Calculated properties

Rb2UO4 (I4/mmm)
functional: HSE06
mean atomic volume: 19 Å3/atom

orthorhombic LaIn2 (Imma, #74)
functional: derived from r²SCAN and from the RPA on formation and cohesion (on r²SCAN's orbitals)
RPA–DFT formation energy discrepancy: 0.09 eV per atom

monoclinic BiS2 (C2/m, #12)
functional: r²SCAN+rVV10
E_f: -0.4 eV per atom

α-Sr2VO4
functional: r²SCAN+U
site magnetic moment (max.): 0.77 Bohr magnetons
magnetisation μ0M: 0.00 T
E(lowest non-FM order) − E(FM): -11 meV per magnetic atom

monoclinic Cu2ZnMn(AsO4)2 (C2/m, #12)
functional: r²SCAN+U
E(lowest non-FM order) − E(FM): -2 meV per magnetic atom

monoclinic CaBiO(PO4) (P21/c, #14)
functional: r²SCAN+rVV10
remark: the crystal is unstable
ΔE for O2 release: 3.54 eV per molecule

tetragonal NbCr4Al8 (I4/mmm, #139), double counting: fixed, bands: pbesol, kelvin: 600
functional: PBEsol+DMFT at 600 K with a fixed double counting
smaller of the magnetic-ion shares of the valence and conduction band edge states in DMFT, taken as 0 when no gap exists or a wide band sets it: 0.00 %

rhombohedral Fe4N (R-3m, #166)
functional: r2SCAN
remark: the magnetic order is undecided
net magnetization: 2.2 μB per atom
experiment: Fe4N (γ' perovskite-type, Pm-3m): saturation moment per atom = 1.74 μB (powder, 80 K, saturation magnetization)

monoclinic LaTa5N4 (C2/m, #12)
functional: r2SCAN
net magnetization: 0.0 μB per atom

tetragonal Fe4Co3Al14 (P4/mnc, #128)
functional: r2SCAN
E_f: -0.3 eV per atom

trigonal PdCrSe3 (P-31m, #162)
functional: HSE06+D3
volumetric mass density: 7.06 g/cc

triclinic Li3(B2H7)(BH4)2 (P1, #1)
functional: r2SCAN
net magnetization: 0.0 μB per atom

rhombohedral SbAs (0001) (R-3m, #166)
functional: r²SCAN+D4
surface energy: 0.2 J/m²

2H-WTe2 (0001)
functional: r²SCAN+rVV10
ionization potential: 4.8 eV

monoclinic CaLaMnNbO6 (P21, #4)
functional: r²SCAN+U
mean atomic volume: 13 Å3/atom

trigonal ScNiAg3Bi3 (P3m1, #156)
functional: r²SCAN+rVV10
mean atomic volume: 25 Å3/atom

HfAlC (P3)
functional: PBEsol
volumetric mass density: 8.75 g/cc
electronic density of states at the Fermi level N(EF): 0.12 per eV per atom

AgCuFe2Te4 (I-4)
functional: HSE06
computed direct band gap: 1.09 eV
computed Eg (with SOC): 0.91 eV

rhombohedral Ti(CO3)2 (R-3, #148)
functional: r²SCAN+rVV10
E_f: -2.0 eV per atom

monoclinic MgCrP4O12 (C2/c, #15)
functional: r²SCAN+U
mean atomic volume: 12 Å3/atom

monoclinic SrCa2In2N4 (C2/m, #12)
functional: r2SCAN
net magnetization: 0.0 μB per atom

orthorhombic BaSn2Sb2 (Pnma, #62)
functional: r²SCAN+rVV10
E_f: -0.5 eV per atom

monoclinic SrLa2MnO6 (P21/m, #11)
functional: HSE06
site magnetic moment (max.): 2.62 Bohr magnetons
magnetisation μ0M: 0.00 T
E(lowest non-FM order) − E(FM): -23 meV per magnetic atom

rhombohedral Ge2Sb (R-3m, #166)
functional: r2SCAN
net magnetization: 0.0 μB per atom